Computed values

DFT (r2SCAN) predicts that (211) cleavage of cubic titanium(IV) carbide (Fm-3m) (a cut that shares one atomic plane's atoms between the two sides, with C outermost on one side and Ti on the other) (remark: not checked against measurements; r2SCAN probably overstates the clean faces' magnetism; this cut was chosen for its relaxed work, and a flat one may break fewer bonds) has a rigid decohesion energy (sum over both surfaces, no relaxation) of 10.28 J m-2, an ideal cleavage strength (rigid separation) of 64.0 GPa, an opening displacement at peak traction of 0.67 Å and a rigid W<sub>sep</sub> per broken bond of 1.84 eV.

r2SCAN+rVV10 on r2SCAN geometries gives cleavage on the (111) plane of InAs (F-43m) (cut between atomic planes 2.65 Å apart, with In outermost on one side and As on the other) (remark: not checked against measurements; may depend on the slab's thickness) a rigid decohesion energy (sum over both surfaces, no relaxation) of 2.41 J m-2.